We ran SevenNet-0 (machine-learned potential) on Li₄TeSeO₆ in P1 (2:2 superlattice) and found that its formation energy is -1.59 eV per atom.

When a free-standing 2D crystal of BiSbSeTe₂ (bilayer, parallel stacking, Te over Sb) is calculated with HSE, the computed smallest direct gap is 0.868 eV.

When a sheet of HfSTe (two layers, turned 180°, S over Hf) is calculated with GGA-PBE, the computed band gap is 0.00 eV.

When MgZnCd₂O₄ in Pm (2:2 superlattice) is calculated with revPBE+D3(BJ), the computed band gap is 0.58 eV.

We ran HSE03 on a free-standing 2D crystal of InTe (2L, parallel orientation, Te eclipsing Te) and found that its ionization potential is 5.48 eV.

We ran GGA-PBEsol on Bi₂ScAlO₆ in R3 (2:2 superlattice) and found that its density is 7.922 g/cm³, its mean distance to the nearest neighbour is 2.030 Å, its lattice constant a is 5.539 Å, its lattice constant c is 27.73 Å, its mean distance from Al to its 6 nearest neighbours is 1.952 Å and its mean distance from Sc to its 6 nearest neighbours is 2.087 Å.

We ran GGA-PBE on TaNbN₂ in P-3m1 and found that its volume is 10.8 Å³ per atom.

When Fe₂Co₄MnNi in P4/mmm (1:1 superlattice) is calculated with GGA-PBEsol (remark: doubtful), the density of states within about 0.4 eV of the Fermi level is 1.044 states/eV per atom, the spin polarisation near the Fermi level is -26.57 % and the largest spin moment on one atom is 2.527 μB.